DFT results

At the PBEsol on HSE06 geometries level, an N dangling bond (backed by two Ga and one Al) with O in place of the N (charge 0; 1.2 Å into the Al0.25Ga0.75N from the interface at the N face (000-1) of Al0.25Ga0.75N; nearest its centre are O at 0.0 Å, Al at 1.8 Å and Ga at 1.9 Å) in a stack of Al₀.₂₅Ga₀.₇₅N(0001)–Al₂O₃ interface structure (remark: atoms' shifts narrowly missed their lab check; one small model of the interface; the glass has partly ordered) shows an initial-state N 1s binding-energy shift caused by the defect (mean over 3 atoms 3.2 Å from the defect's centre) of 0.10 eV, an initial-state N 1s binding-energy shift caused by the defect (one atom 3.3 Å from the defect's centre) of 0.09 eV, an initial-state O 1s binding-energy shift caused by the defect (mean over 2 atoms 3.3 Å from the defect's centre) of -0.11 eV and an initial-state O 1s binding-energy shift caused by the defect (one atom 3.6 Å from the defect's centre) of -0.07 eV.